First-principles data

K₂GeO₂F₂ (space group I4/mmm, no. 139) by r2SCAN => energy of formation -2.32 eV per atom
CaHg2 (space group P6/mmm) by r2SCAN => energy of formation -0.53 eV per atom [experimental value: CaHg2 (phase not stated): formation enthalpy = -169 kJ/mol (298 K, Knudsen effusion mass spectrometry)]
ScRuSn (space group P-62m, no. 189) by r2SCAN => energy of formation -0.57 eV per atom
YNiSb (space group P6₃mc, no. 186) by PBE => energy of formation -0.88 eV per atom
SrCuSb (space group P6₃/mmc, no. 194) by r2SCAN => energy of formation -0.83 eV per atom
GdPt₂Cd₅ (space group Immm, no. 71) by r2SCAN => energy of formation -0.47 eV per atom
lead metastannate (PbSnO₃) (space group P-31m, no. 162) by r2SCAN => energy of formation -1.60 eV per atom
α-cadmium(II) chromate by PBE => energy of formation -1.61 eV per atom
sodium auride (NaAu) (space group P6₃/mmc, no. 194) by r2SCAN => energy of formation -0.35 eV per atom
BaFe(CO₃)₂ (space group C2/m, no. 12) by r2SCAN+U => energy of formation -2.05 eV per atom
Na₂Cu₅S₅ (space group P6₃/mmc, no. 194) by r2SCAN => energy of formation -0.56 eV per atom
KNaCdTe₂ (space group C2/m, no. 12) by PBE => energy of formation -0.80 eV per atom
Cr2TaWO8 (space group Imm2) by r2SCAN => energy of formation -2.55 eV per atom
HfFeRu₄Ge₂ (space group I4₁/amd, no. 141) by PBE => energy of formation -0.37 eV per atom
Rb₂MoBr₆ (space group P4/mnc, no. 128) by r2SCAN+U+rVV10 => energy of formation -1.33 eV per atom
Tl₇Mn₂F₁₁ (space group Amm2, no. 38) by r2SCAN+U => energy of formation -2.20 eV per atom
ScZrGe₂ (space group Amm2, no. 38) by r2SCAN => energy of formation -0.88 eV per atom
Lu₂CoHfO₆ (space group P2₁/c, no. 14) by r2SCAN+U => energy of formation -3.34 eV per atom
Sc₃Fe₄Ge₄ (space group Immm, no. 71) by r2SCAN => energy of formation -0.49 eV per atom
Ta₃B₈ (space group C2/m, no. 12) by r2SCAN => energy of formation -0.62 eV per atom
TaNiB (space group Cmcm, no. 63) by r2SCAN => energy of formation -0.64 eV per atom
LiMg₂Rh₂Sb (space group Amm2, no. 38) by r2SCAN => energy of formation -0.46 eV per atom
Sr₃GaN₃ (space group P6₃/m, no. 176) by PBE => energy of formation -0.62 eV per atom
Ba₂Eu₂Sb₂O (space group I4/mmm, no. 139) by r2SCAN+rVV10 => energy of formation -1.90 eV per atom